Computed values

With r2SCAN+rVV10, we obtain for CuAsTe2 [Pnma] a formation energy from the elements of 0.0 eV per atom.

Calculations on the (001) surface of LiBi3S5 [C2/m] (another cut) with r2SCAN+rVV10 (remark: may be polar) yield a surface energy σ of 0.5 J/m².

Calculations on a (10-14)-oriented surface of MgNiO2 [R-3m] with r2SCAN+U yield an ionization energy of 5.0 eV.

Calculations on Y3InN3 [P4/mmm] with r2SCAN yield an atomic volume of 16 Å3/atom.

With r2SCAN with independent particles and G0W0's gap, we obtain for Hf8O15 [P1] a V-number of 17.6, a polarization anisotropy of the absorption onset of 0.27 eV, an ε∞ (IPA) of 4.69, a theoretical maximum solar cell efficiency for a film 500 nm thick of 4.2 % and an α(230 nm) of 9.28 per μm.

Calculations on a (11-20)-oriented surface of KYHf3CN4 [R3m] with r2SCAN yield a surface energy σ of 2.2 J/m².

Calculations on Li5BN4 [P4/mmm] with r2SCAN yield a net magnetic moment μ of 0.0 μB/atom.

Calculations on Ni11O12 [P-3m1] with r2SCAN+U yield a crystal density of 6.44 g cm⁻³, an E_compound − E_competing phases of 45 meV atom⁻¹ and a Fermi-level density of states of 0.08 per eV per atom.

With r2SCAN+rVV10, we obtain for Cs2GeCl4 [Cmcm] a crystal density of 3.36 g cm⁻³, an E_compound − E_competing phases of 15 meV atom⁻¹ and a cohesive energy of 3.35 eV per atom.

Calculations on BeW6O12 [R3] with r2SCAN yield a net magnetic moment μ of 0.0 μB/atom.

Calculations on tetragonal TlInSe2 [I4/mcm] (temperature: 300) with Boltzmann equation in r2SCAN yield a r2SCAN Boltzmann-equation mean phonon linewidth relative to frequency at room temperature of 13.76 %.

Calculations on LiLu4MgPt4Bi5 [P3m1] with r2SCAN yield an atomic volume of 25 Å3/atom.